Calculated properties

We ran DFT-HSE06 on the AsTe2Tl (11-20) surface (R3m) (6.2 Å film) and found that its ionization potential is 5.1 eV.
We ran rVV10 on a sheet of Mg2VI6 (P-31m) (1 layer) and found that its ionization potential is 5.0 eV.
We ran DFT (LDA) on the CdPb2SeTe2 (010) surface (Imm2) (9.3 Å film) and found that its ionization potential is 4.8 eV.
We ran DFT-r2SCAN on the (100) facet of CdVO3 (cadmium vanadium oxide) (Pnma) (21.4 Å film) and found that its ionization potential is 4.0 eV.
When the MgS3Te2Zn4 (11-20) surface (R3m) (8.0 Å film) is calculated with rev-vdW-DF2, the ionization potential is 5.8 eV.
When the (110) surface of CoVO4 (Cmcm) (13.5 Å film) is calculated with HISS (remark: doubtful), the ionization potential is 7.0 eV.
We ran HSE06@PBE on the (110) surface of pyrite-type RuS2 (Pa-3) (7.9 Å film) and found that its ionization potential is 5.3 eV.
We ran DFT-r2SCAN on the (100) surface of Ga5P3As2 (Imm2) (7.8 Å film) and found that its ionization potential is 5.4 eV.
When the (100) surface of Cd2OSe (Pnma) (9.0 Å film) is calculated with r2SCAN+D4, the ionization potential is 4.9 eV.
When the Al2AsBi (110) surface (I-42d) (10.6 Å film) is calculated with DFT-PBEsol, the ionization potential is 4.8 eV.
We ran r2SCAN+D3(BJ)-ATM on the (100) surface of CaAg2SnS4 (I-42m) (15.3 Å film) and found that its ionization potential is 5.9 eV.
When the lithium oxide (001) surface (P4_2/mnm) (18.4 Å film) is calculated with rev-vdW-DF2, the ionization potential is 5.1 eV.
When the Pb3S2Se (010) surface (P2_1/m) (8.4 Å film) is calculated with DFT-r2SCAN, the ionization potential is 4.8 eV.
We ran DFT-r2SCAN on the (001) facet of CaZnAs (calcium zinc arsenide) (C2/m) (12.7 Å film) and found that its ionization potential is 3.3 eV.
We ran SOGGA on the (11-20) surface of CsScS2 (P63/mmc) (7.7 Å film) and found that its ionization potential is 4.1 eV.
We ran PBEsol+U on the (001) surface of CaCoF4 (I41/a) (10.9 Å film) and found that its ionization potential is 6.0 eV.